{"compound": "CrWPt₆", "space_group": "P6̄m2, no. 187", "method": "r2SCAN-L", "volume per atom [Å^3/atom]": 15.4}
{"compound": "Co3Cu", "space_group": "Pmmn", "method": "MACE-MPA-0 (machine-learned potential)", "Voigt–Reuss–Hill shear modulus [GPa]": 72.32, "VRH Young's modulus [GPa]": 189.3, "maximum zone-centre phonon frequency ω_max of the modelled cell [cm⁻¹]": 245.5, "VRH Poisson's ratio": 0.309, "longitudinal sound velocity v_l (polycrystalline) [km/s]": 5.417, "transverse wave speed c_T in a polycrystalline solid [km/s]": 2.848}